- BaMgO2 (space group Pnma), (010) slab, t_film = 8.7 Å: GGA-PBEsol mean nearest-neighbor separation 2.059 Å, film thickness (nucleus to nucleus) 6.973 Å, smallest interatomic separation 1.842 Å
- CsTcCl6 (space group R-3m), barium incorporated on the cesium sublattice (BaCs), site fraction 1/4: GGA-PBEsol (remark: doubtful: the average over energy may be far from the value at the Fermi level itself, and can even change the other way) DOS within ~0.4 eV of EF 0.858 states/eV per atom
- ScTi5Co6 (space group Immm), (001) surface, 12.6 Å film: PET-OMat-S (machine-learned potential) specific surface energy 1.92 J m⁻²
- BaPtBi3 (space group Pmn21), (010) surface, 13.1 Å film: vdW-DF-C09 (remark: doubtful: it includes the strain energy of another functional's geometry) specific surface energy 0.54 J m⁻²
- hexagonal InGaO3 (space group P63/mmc), Bi substituting for In, 1 in 6: GGA-PBEsol calculated largest energy gap near the Fermi level 1.443 eV, calculated highest occupied to lowest unoccupied eigenvalue gap 1.443 eV [measured: undoped InGaO3 (β-Ga2O3 type, C2/m): band gap 3.3 eV (approximate)]
- Fe5CoPdPt3 (space group Pmm2): PET-OMat-S (machine-learned potential) G_Hill 59.82 GPa, Hill Young's modulus EH 157.8 GPa, largest normal-mode wavenumber at the simulation cell's Brillouin-zone center 232.7 cm^-1, Fe5CoPt4–Fe5CoPd4 mixing energy (Pmmm endmembers as reference) -5.259 meV per atom, Poisson's ratio (Hill) 0.319, polycrystalline P-wave velocity 4.209 km s⁻¹
- Ti2InGa (space group P4/mmm): r²SCAN a-axis lattice constant 2.900 Å, cell length c 8.172 Å, D_calc 6.771 g cm⁻³, mean nearest-neighbor separation 2.797 Å, smallest interatomic separation 2.762 Å
- YSc6GaN8 (space group Pmm2), neutral Sc vacancy (site 5 of 6), 32-atom cell, from the pure elements: PET-OMat-S (machine-learned potential) energy of formation 8.76 eV
- Sn2HgBi2 (space group P-1), (001) surface, 5.7 Å film: MACE-MPA-0 (machine-learned potential) specific surface energy 0.43 J m⁻²
- NaSeAsS (space group Cc): LDA (remark: doubtful: this method may have relaxed the cell to another structure than the given one) calculated largest energy gap near the Fermi level 0.729 eV, calculated highest occupied to lowest unoccupied eigenvalue gap 0.729 eV
- 1T-titanium disulfide (space group P-3m1), cadmium incorporated on the titanium sublattice (CdTi), site fraction 1/9: HSE06+D3(BJ) substitutional energy 5.68 eV
- fcc actinium: GGA-PBEsol volume per atom 42.2 Å³ per atom
- K2SrCd2O4 (space group C2/m): r2SCAN+D3(BJ)-ATM volume per atom 18.4 Å³ per atom
- Mn2FeCo (space group Pmm2), rhenium incorporated on the manganese sublattice (ReMn) (next to 2 Co, 4 Fe and 6 Mn), site fraction 1/16: HSE DOS within ~0.4 eV of EF 0.738 states/eV per atom
- TaWMo14 (space group P4/mmm): HSE DOS within ~0.4 eV of EF 0.412 states/eV per atom
- ordered MgSe0.5Te0.5 (space group R3m), sulfur incorporated on the selenium sublattice (SSe), site fraction 1/16: r²SCAN substitutional energy -0.23 eV
- Y2Fe3Al (space group R-3m): LDA DOS within ~0.4 eV of EF 1.196 states/eV per atom, spin polarization P close to the Fermi level -37.01 %, maximum atom-resolved spin moment 1.744 μ_B
- Ba3SrLa2O6 (space group C2): r²SCAN D_calc 6.386 g cm⁻³, mean nearest-neighbor separation 2.533 Å, a-axis lattice constant 6.516 Å, lattice parameter b 11.37 Å, cell length c 6.507 Å, β (conventional cell) 109.6 °
- Ti3Zn3N (space group Fd-3m), cobalt incorporated on the zinc sublattice (CoZn) (6-fold site), site fraction 1/12: r²SCAN DOS within ~0.4 eV of EF 0.691 states/eV per atom
- Ta2Mo (space group P4/nmm), (100) slab, t_film = 8.0 Å: LDA DOS within ~0.2 eV of EF 1.066 states/eV per atom
- La3PSe2 (space group Immm), (001) slab, t_film = 19.2 Å: HSE calculated band gap 0.00 eV
- ordered Sn0.25Ge0.75 (space group P2/m), (100) slab, hydrogen-terminated film, 13.6 Å thick: PET-OMat-S (machine-learned potential) (remark: doubtful: a label or description may not fit the structure that was computed) E_surf with the bulk solid and H2 molecules as reference states 0.226 J m⁻²
- Ti3Pt2NiSi3 (space group Imm2), neutral Ti-on-Pt antisite, 36-atom cell, from the pure elements: r²SCAN energy of formation 4.88 eV
- Sr2RuCuO6 (space group I4/m): r²SCAN (remark: doubtful: it relaxed to a cell whose proportions differ from the given one's by over 8%) heat of formation -1.89 eV atom⁻¹